DFT results

amorphous In-Ga-Zn oxide (In:Ga:Zn = 2:1:1), Zn atom (bonded to 4 O; to 5 O without the defect; 3.87 Å from the defect) at an O vacancy (charge 0; the missing O was bonded to 1 In, 1 Ga and 1 Zn; nearest metals Zn at 1.5 Å, Ga at 1.7 Å, In at 2.1 Å, Ga at 2.9 Å and Zn at 3.5 Å) by r2SCAN (remark: not checked against measurements; a learned potential made the glass; with the core hole its sign may differ) -> initial-state Zn 1s core-level binding energy shift relative to the Zn average in the defect-free film 0.10 eV, Zn 1s BE shift (initial state only, same atom, defective minus pristine) 0.08 eV
amorphous InGaZnO4 generated with a cooling rate of 3 K/ps, Zn atom (bonded to 4 O; 3.94 Å from the defect) at an O vacancy holding one H (charge -1; as H on metal; the missing O was bonded to 1 Ga and 3 Zn; nearest metals Zn at 2.0 Å, Ga at 2.0 Å, In at 2.1 Å, Zn at 2.8 Å and Ga at 2.9 Å) by r2SCAN (remark: not checked against measurements; a learned potential made the glass; metals trap two of the electrons, and in HSE06 such forms are almost never as stable as charge +1; without the cell's charged background, about 0.2 eV higher per unit of positive charge; with the core hole its sign may differ) -> initial-state Zn 1s core-level binding energy shift relative to the Zn average in the defect-free film -0.02 eV, Zn 1s BE shift (initial state only, same atom, defective minus pristine) -0.04 eV